A slab model of the (11-20) surface of AlBN2 (approx. thickness: 9 Å, orientation: {110} (parent cubic basis), substitution: Sb for outermost N) was studied in GGA-PBE, where its mean distance to the nearest neighbour equals 1.668 Å, its height between the outermost atoms equals 9.788 Å and its distance from a replaced site to the nearest atom of the rest of the film equals 2.327 Å.